Simulation summary

A Hf atom (bonded to 5 O at 1.99 to 2.15 Å; 4.9 Å from the defect's centre; 0.8 Å into the amorphous HfO2 from the interface) at interstitial O (charge 0; 0.3 Å into the amorphous HfO2 from the interface) in a stack of amorphous HfO2 on amorphous SiO2 was studied in r²SCAN ΔSCF on HSE06 geometries (remark: atoms' shifts narrowly missed their lab check; one small model of the interface; a lower structure may be missing; the frozen core made Hf's shifts 21% too large in test molecules), where its defect-induced shift in the Hf 4f binding energy of the same atom equals 0.00 eV.
A Hf atom (bonded to 6 O at 2.04 to 2.21 Å; 2.1 Å from the defect's centre; 4.0 Å into the orthorhombic Hf0.5Zr0.5O2 from the interface) at an O vacancy (charge 0; 4.5 Å into the orthorhombic Hf0.5Zr0.5O2 from the interface) in a stack of layer of (100)-oriented o-Hf$_{0.5}$Zr$_{0.5}$O$_{2}$ with an amorphous SiO$_{2}$ underlayer was studied in HSE06 ΔSCF (remark: atoms' shifts narrowly missed their lab check; one small model of the interface; the alloy is an ordered stand-in; the frozen core made Hf's shifts 21% too large in test molecules), where its defect-induced shift in the Hf 4f binding energy of the same atom equals -0.58 eV.
Within HSE06 ΔSCF on r²SCAN geometries, the complex formed by oxygen-site sulfur and hafnium-site silicon in baddeleyite-type HfO$_{2}$ (charge 0, on the O site with 4 Hf at 2.14 to 2.25 Å, atom: Hf with 6 O at 2.02 to 2.24 Å and 1 S at 2.50 Å, 2.5 Å from the defect) (remark: such values missed their lab check, which had only other elements; the frozen core may make Hf's shifts 10 to 20% too large) is found to have a Hf 4f core-level shift relative to the perfect crystal of -0.43 eV.
Within LAK ΔSCF on r²SCAN geometries, a Hf atom (bonded to 6 O at 2.03 to 2.17 Å; 2.0 Å from the defect's centre; 2.8 Å into the monoclinic HfO2(010) from the electrode's outer plane) at an O vacancy (1.8 Å into the monoclinic HfO2(010) from the electrode's outer plane) in a stack of metal-insulator-metal stack (monoclinic HfO$_{2}$(010), W(110) electrodes, O excess of 5.6 atoms/nm²) (remark: atoms' shifts narrowly missed their lab check; one small model of the interface; without the defect, a final state screened by an electron from the metal, up to 1 eV under the poorly screened one; a final state screened by an electron from the metal, up to 1 eV under the poorly screened one; the frozen core made Hf's shifts 21% too large in test molecules) is found to have a defect-induced shift in the Hf 4f binding energy of the same atom of -0.82 eV.